Computed values

PBEsol ΔSCF on r2SCAN+rVV10 geometries run on hydrogen-terminated germanium (111) with one hydrogen atom on each outermost germanium atom, surface Ge atom (bonded to 3 Ge, and to Si of the adsorbate; 0.1 Å above the adsorbate-free surface's top heavy atom) beside the adsorbed product of the step Ge-H* + SiMe3(NMe2) → Ge-SiMe3* + HNMe2, 0.80 nm⁻² coverage (remark: its lab check passed, but had no case like this; a 3p hole stands in for the 3d one; the product may have lower forms) finished: Ge 3d5/2 binding energy (referenced to the vacuum level of the adsorbate-free surface, calibrated to one measured line) = 33.73 eV, Ge 3d5/2 CLS relative to the substrate component = -0.09 eV